Computed values

formula & case & method & remark & XPS chemical shift of Al 2p3/2 from the substrate component [eV] & ΔBE_initial(Al 2p3/2) vs. substrate peak [eV] & Al 2p3/2 XPS shift due to final-state effects, measured from the substrate's own peak [eV] \\
\hline
hydroxylated α-Al2O3(0001) (15.3 bridging OH/nm²) & Al atom (bonded to 3 N, and to O of the surface) of intact adsorbed Al(NMe2)3, coverage 0.73 per nm² & r2SCAN ΔSCF on r2SCAN+rVV10 geometries & its lab check passed, but had no case like this & -0.10 & -0.22 & 0.12 \\